Q: What does r²SCAN+rVV10 give for initially bare hexagonal La2O3(0001), after adsorbing 5.8 HF per nm² (1.20 nm² cell) (remark: a rebuilt layer, which a real surface needn't reach; from a provisional projection)?
A: The mean ICOHP per F–La bond for added F coordinated to 4 La and lying more than 0.6 Å below at least one of them is -2.33 eV and the mean fluorine–lanthanum bond order from ICOBI for added fluorine that is 4-fold coordinated by lanthanum and sits over 0.6 Å below at least one of those atoms is 0.24.